Simulation summary

Within GGA-PBEsol, InCsSe [C2/m] is found to have a calculated energy gap of 0.85 eV.